Computed values

crystal, system, functional, remark, C_Q(¹⁷O) [MHz]
amorphous InGaZnO4 of low density (5.53 g/cm³), "O atom (bonded to 1 In and 2 Ga; 2.91 Å from the defect) at interstitial H (charge -1; as H on metal; nearest metals In at 1.8 Å, In at 2.3 Å, Ga at 3.2 Å, Zn at 3.5 Å and Ga at 3.5 Å)", HSE06 on r2SCAN geometries, such values missed their lab check; a learned potential made the glass; usually not the lowest form at this charge, 5.72